When a surface As atom (bonded to 3 Ga, and to C of the adsorbate; 0.4 Å below the adsorbate-free surface's top heavy atom) beside intact adsorbed hexafluoroacetylacetone (enol) on clean GaAs(110) slab (surface coverage 0.74 nm⁻²) is calculated with r2SCAN ΔSCF on r2SCAN+rVV10 geometries (remark: its lab check passed, but had no case like this), the As 3d5/2 chemical shift referenced to the substrate's own As 3d5/2 line is 0.55 eV, the initial-state contribution to the substrate-referenced arsenic 3d5/2 binding-energy shift is 0.29 eV and the final-state contribution to the As 3d5/2 core-level shift relative to the substrate peak is 0.26 eV.